Computed values

According to LAK on r2SCAN geometries, an O atom (bonded to 2 In and 2 Ga at 1.89 to 2.30 Å) in amorphous In-Ga-O with In:Ga = 1:1 (defect-free, quenched sample 6) (remark: such values missed their lab check; a learned potential made the glass) has a ¹⁷O QCC (C_Q) of -3.20 MHz. At the r2SCAN-D4/SMD//B3LYP-D4 level, the reaction in which H2SO5 in water oxidizes the silicon–germanium bond of the SiGe model cluster SiH(GeH3)2-GeH3 (3 further explicit waters, etchant at 1 mol/L, its parts already together, one-step oxidation) (remark: this method missed its lab check; another saddle is lower in this method; ωB97M-V's barriers for Ge and SiGe are far above those from measured etch rates) shows a Gibbs energy of activation at 25 °C taken as the largest increase from the reactants or any preceding minimum of 99.5 kJ/mol and a log10 of the pseudo-first-order Eyring rate constant per bond in s⁻¹ at 25 °C and 1 mol/L preassociated etchant of -4.6. At the PBEsol ΔSCF on HSE06 geometries level, an N atom (bonded to 1 N at 1.53 Å and 2 Si at 1.81 to 1.86 Å; 0.0 Å from the defect's centre; 3.4 Å into the amorphous Si3N4 from the interface at the N face (000-1) of Al0.25Ga0.75N) at an N dangling bond (backed by two Si) (charge +1; 3.4 Å into the amorphous Si3N4 from the interface at the N face (000-1) of Al0.25Ga0.75N) in a stack of Si3N4 on the polar faces of Al0.25Ga0.75N (remark: atoms' shifts narrowly missed their lab check; one small model of the interface; the defect has rebonded away from its first site) shows a N 1s core-level shift relative to the same atom in the defect-free structure of 1.51 eV, a N 1s initial-state shift referenced to the same atom without the defect of 2.04 eV and a final-state contribution to the N 1s core-level shift relative to the same atom without the defect of -0.53 eV. According to r2SCAN+rVV10//rev-vdW-DF2, the cleavage of CH2OH* into HCHO* and H* on the Al/Cu-terminated (101) surface of θ-phase CuAl2 (remark: the same calculation in rev-vdW-DF2 missed its lab check) has a transition-state energy relative to the adsorbed reactant of 0.67 eV. At the r2SCAN+rVV10 level, rock salt GaN with Li on 8.33% of the cation sites and Ta on 8.33% of the cation sites (stress-free, one quasi-random Ga40Li4Ta4N48 cell) shows a cell volume per cation of 19.05 Å³. According to r2SCAN+rVV10//rev-vdW-DF2, SiHI2 on the Co/Si-terminated (100) facet of CoSi after preadsorption of 1.9 Cp rings per nm² (1.56 nm² cell) (remark: the same calculation in rev-vdW-DF2 missed its lab check on clean surfaces; the slab's lower magnetic state isn't used; the clean surface's cell may differ in width) has a shift in adsorption energy vs. the clean surface (positive if weaker) of 0.22 eV. According to HSE06 hybrid DFT, a water molecule added to amorphous gallium–zinc oxide (Ga:Zn = 5:1), either intact or as two hydroxyl groups (at a site beside a void where it rests at charge 0 as a whole molecule, with O bonded to Ga at 2.05 Å, Fermi level at the conduction band minimum, against water vapour) (remark: a learned potential made the glass; not checked against measurements, and a related check on crystals missed; without dispersion; one site in one model; includes a lasting rearrangement of the glass) has a ΔEf (charge 0) of -0.33 eV. According to DD-PBE0, Cl on O's site in amorphous Ga-Zn oxide (Ga:Zn = 2:1) (at an O site originally bonded to Ga at 1.94 Å, Zn at 1.97 Å, Zn at 1.98 Å, Ga at 2.13 Å) (remark: a learned potential made the glass; not checked against measurements; one site in one model) has a Fermi level, counted upwards from the conduction band minimum, at which the ion takes two electrons and parts into a neutral O vacancy and a distant ion (charge +1) of -0.61 eV. At the r2SCAN meta-GGA level, nitrogen on the oxygen site adjacent to a hydrogen interstitial in α-quartz silicon(IV) oxide (net spin 1 μB at charge +1 and 0 μB at charge 0) (remark: such values missed their lab check) shows a ħω_eff, charge state q = +1, along the +1/0 configuration coordinate of 44 meV, a Franck–Condon shift dFC in charge state 0, from the geometry of charge state +1 of 1.27 eV, an electron–phonon coupling strength (Huang–Rhys factor) in charge state 0, from the geometry of charge state +1 of 20, a ħω_eff, charge state q = 0, along the +1/0 configuration coordinate of 53 meV and a PL band width W(0 K) for electron capture by the +1 state of 0.71 eV. According to GGA-PBEsol, wurtzite AlN co-doped with Mg (37.5% of cation sites) and W (12.5% of cation sites) (stress-free, one quasi-random Al24Mg18W6N48 cell, lowest unconstrained path found for polarization reversal in 48 formula units) (remark: not checked against measurements; a structure has almost no gap, so the k-mesh may be too coarse) has an energy barrier for polarization reversal of 28.6 meV per formula unit. According to r2SCAN+rVV10, a rearranged form of bare C54-TiSi2(001), after adsorbing 11.5 I per nm² (1.57 nm² cell) (remark: a rebuilt layer, which a real surface needn't reach) has an initial-state mean Bader charge of the surface silicon atoms that go on to bond 1 added I of -0.65 e, a mean net atomic charge (Bader) after modification, surface Si with 1 added I neighbours of -0.09 e, a mean length of the intact back bonds to Si, Ti before the modification (surface Si bonded to 1 I of the added atoms) of 2.591 Å and a mean length of the intact back bonds to Si, Ti after the modification (surface Si bonded to 1 I of the added atoms) of 2.605 Å. At the DD-PBE0 on HSE06 geometries level, yttrium on the aluminum site adjacent to a hydrogen interstitial in sapphire (aluminium oxide) (charge 0, spin 1/2, about C1 symmetry, nucleus: O with 4 Al at 1.86 to 1.98 Å and 1 H at 2.01 Å, 2.01 Å from the atom with the most spin) (remark: this charge is never the stable one) shows a ¹⁷O Fermi contact term of -43.8 MHz, an axial component of the ¹⁷O hyperfine tensor, (A∥ − A_iso)/2 of -10.2 MHz, a CQ(¹⁷O) of 2.33 MHz and a ∫(ρ↑ − ρ↓) dV over the atom's Voronoi cell of 0.055 electrons.